DFT results

According to DFT-HSE06, tetragonal SnGeO4 (P-421m, #113) ((2,2) superlattice) has a shear modulus (Hill average) of 120.8 GPa, a Young's modulus (Hill average) of 307.5 GPa, a Poisson's ratio (Hill average) of 0.273, a longitudinal speed of sound in a polycrystal of 7.625 km/s, a transverse speed of sound in a polycrystal of 4.260 km/s and an elastic Debye temperature of 642.3 K.

According to PET-OMat-S (machine-learned potential), tetragonal HfCoPdIn (P4/nmm, #129) has a volume of 16.6 Å³/atom.

According to DFT-PBEsol, orthorhombic Mg2Zn2SSe3 (Fmm2, #42) ((3,3) superlattice) has a hole mass (harmonic mean over directions) of 0.482 m_e.

At the DFT-PBEsol level, Mo (P6/mmm) shows a density of states within about 0.4 eV of the Fermi level of 1.154 states/eV per atom.

At the vdW-DF-cx level, tetragonal MnCu4ZnAl2 (P4/mmm, #123) shows a theoretical band gap of 0.00 eV.

According to DFT-PBEsol, tetragonal Eu2HFCl2 (P-4m2, #115) ((1,1) superlattice) has a net moment of 2.33 μB/atom.

At the DFT-r2SCAN level, orthorhombic ZrV2C (Cmcm, #63) shows an energy of formation of -0.39 eV/atom.

According to DFT-HSE06, Ti2RuIr (Fm-3m) (remark: doubtful: it includes the strain energy of another functional's geometry) has an energy of formation of -0.97 eV/atom.

At the DFT-PBEsol level, monoclinic CoPdPt6Si2Ge2 (Pm, #6) ((1,1) superlattice) shows a density of 14.73 g/cm³, a mean distance to the nearest neighbour of 2.400 Å, a lattice constant a of 6.101 Å, a lattice constant b of 3.798 Å, a lattice constant c of 7.484 Å and a β of the conventional cell of 92.12 °.

According to PET-OMAD-S (machine-learned potential), orthorhombic PdPtSe4 (Pca21, #29) ((2,2) superlattice) has a shear modulus (Hill average) of 18.88 GPa, a Young's modulus (Hill average) of 53.35 GPa, a Poisson's ratio (Hill average) of 0.413, a longitudinal speed of sound in a polycrystal of 3.788 km/s, a transverse speed of sound in a polycrystal of 1.461 km/s and an elastic Debye temperature of 183.8 K.

At the MACE-MPA-0 (machine-learned potential) level, CrCoAl (I4mm) (remark: doubtful: it relaxed to a cell whose proportions differ from the given one's by over 8%) shows a volume of 11.8 Å³/atom.

According to MS0, Mg2ZnAl2 (P2/m) (remark: doubtful: it relaxed to a cell whose proportions differ from the given one's by over 8%) has a density of states within about 0.4 eV of the Fermi level of 0.369 states/eV per atom.

According to optB86b-vdW, hexagonal tin ditelluride (P63mc, #186) has a density of states within about 0.4 eV of the Fermi level of 0.557 states/eV per atom.

According to MACE-MPA-0 (machine-learned potential), YS2 (Immm) has a highest zone-centre vibration of the computed cell of 457.2 cm⁻¹.

According to LAK, tetragonal CaRhSi (P4/nmm, #129) has a density of states within about 0.4 eV of the Fermi level of 0.483 states/eV per atom.